DFT results

compound	symmetry	system	measured	method	remark	result
Ag	Fm-3m	(001) surface, film 12.0 angstroms in thickness	Ag (Fm-3m): mean surface energy 1.14 J/m²	DFT-PBEsol	doubtful: it includes the strain energy of another functional's geometry	E<sub>surf</sub> 1.1 J/m2
tetragonal FeTe	P4/nmm	isolated sheet, thickness of 3 layers	-	optB88-vdW	-	average DOS within approximately ±0.2 eV of the Fermi level 0.655 states/eV per atom; spin polarization around the Fermi energy 12.80 %; largest local spin magnetic moment μ<sub>spin</sub> 2.212 μB
CsKS<sub>3</sub>	Cmc2<sub>1</sub>	-	-	DFT-PBE	-	atomic volume 33 Å³/atom
InGa<sub>2</sub>AlSb<sub>4</sub>	Cm	-	-	DFT (LDA)	-	atomic volume 29 Å³/atom